Calculated properties

At the LAK on r2SCAN geometries level, an In atom (bonded to 5 O at 2.04 to 2.29 Å) in low-density a-InGaZnO4 (ρ = 5.53 g/cm³) (defect-free, quenched sample 2) (remark: such values missed their lab check, which had only other elements; a learned potential made the glass) shows a ¹¹⁵In quadrupolar coupling constant C_Q of 370 MHz.
According to r2SCAN, the complex formed by the O vacancy and a N-for-O substitution in quartz (silica) (P3221) (in the lowest form on its migration path) (remark: a rival form or path lies close; not checked against measurements) has a relaxation volume in charge state -1 with the Fermi level at the valence band maximum of -1.8 Å³ and a ΔV_rel (q = -1, EF = EC) of -16.7 Å³.